Simulation summary

When the (101) surface of VMo₄GeSi₂ (I4/mcm, No. 140) (film 6.5 angstroms in thickness) is calculated with r2SCAN, the mean NN distance is 2.527 Å, the height difference between the highest and lowest nuclei in the film is 5.300 Å and the minimum interatomic distance is 2.393 Å.
When the (112̄0) surface of InSn (P6̄m2, No. 187) (film 19.4 angstroms in thickness) is calculated with PBEsol, the mean NN distance is 3.135 Å, the height difference between the highest and lowest nuclei in the film is 17.55 Å and the minimum interatomic distance is 3.062 Å.
When the (001) surface of TiCoAl (Cmcm, No. 63) (film 6.0 angstroms in thickness) is calculated with r2SCAN, the mean NN distance is 2.368 Å, the height difference between the highest and lowest nuclei in the film is 4.184 Å and the minimum interatomic distance is 2.309 Å.
When the (110) surface of L21 ZrNi₂Sn (film 8.8 angstroms in thickness) is calculated with r2SCAN, the mean NN distance is 2.603 Å, the height difference between the highest and lowest nuclei in the film is 6.950 Å and the minimum interatomic distance is 2.581 Å.
When the (110) surface of Ti₃VFe₄ (P4/mmm, No. 123) (film 8.2 angstroms in thickness) is calculated with PBEsol, the mean NN distance is 2.394 Å, the height difference between the highest and lowest nuclei in the film is 6.330 Å and the minimum interatomic distance is 2.260 Å.
We ran r2SCAN on the (110) surface of HfPdNi (I4mm, No. 107) (film 11.6 angstroms in thickness) and found that its mean NN distance is 2.581 Å, its height difference between the highest and lowest nuclei in the film is 9.257 Å and its minimum interatomic distance is 2.514 Å.
We ran r2SCAN on the (101̄1) surface of omega-Ti (film 11.4 angstroms in thickness) and found that its mean NN distance is 2.659 Å, its height difference between the highest and lowest nuclei in the film is 9.967 Å and its minimum interatomic distance is 2.629 Å.
When the (112̄0) surface of HfCuZn (P6̄m2, No. 187) (film 6.4 angstroms in thickness) is calculated with r2SCAN, the mean NN distance is 2.553 Å, the height difference between the highest and lowest nuclei in the film is 4.585 Å and the minimum interatomic distance is 2.404 Å.
We ran r2SCAN on the (112̄0) surface of GaAl₃AsSb₃ (P3m1, No. 156) (film 10.7 angstroms in thickness) and found that its mean NN distance is 2.570 Å, its height difference between the highest and lowest nuclei in the film is 9.188 Å and its minimum interatomic distance is 2.396 Å.
We ran r2SCAN on the (100) surface of MgSn₂Sb₂ (Cmc2₁, No. 36) (film 7.1 angstroms in thickness) and found that its mean NN distance is 2.884 Å, its height difference between the highest and lowest nuclei in the film is 5.489 Å and its minimum interatomic distance is 2.789 Å.
We ran r2SCAN on the (110) surface of ZrTi₂Ru₃ (P4/mmm, No. 123) (film 4.4 angstroms in thickness) and found that its mean NN distance is 2.528 Å, its height difference between the highest and lowest nuclei in the film is 2.410 Å and its minimum interatomic distance is 2.490 Å.
When the (112̄0) surface of CdIn₄P₄Se (R3m, No. 160) (film 6.3 angstroms in thickness) is calculated with r2SCAN, the mean NN distance is 2.527 Å, the height difference between the highest and lowest nuclei in the film is 4.623 Å and the minimum interatomic distance is 2.478 Å.
When the (101̄0) surface of Ru₅Rh (R32, No. 155) (film 5.4 angstroms in thickness) is calculated with r2SCAN, the mean NN distance is 2.514 Å, the height difference between the highest and lowest nuclei in the film is 3.948 Å and the minimum interatomic distance is 2.466 Å.
When the (11-20) surface of corundum-type Ti2O3 (R-3c) (10.1 Å film) is calculated with r2SCAN, the mean NN distance is 1.962 Å, the height difference between the highest and lowest nuclei in the film is 9.349 Å and the minimum interatomic distance is 1.846 Å.
We ran r2SCAN on the (101) surface of TaIr (I4₁/amd, No. 141) (film 10.6 angstroms in thickness) and found that its mean NN distance is 2.641 Å, its height difference between the highest and lowest nuclei in the film is 9.283 Å and its minimum interatomic distance is 2.581 Å.
We ran r2SCAN on the (110) surface of HfTi₂V₂N₅ (I4/mmm, No. 139) (film 6.3 angstroms in thickness) and found that its mean NN distance is 2.017 Å, its height difference between the highest and lowest nuclei in the film is 4.516 Å and its minimum interatomic distance is 1.894 Å.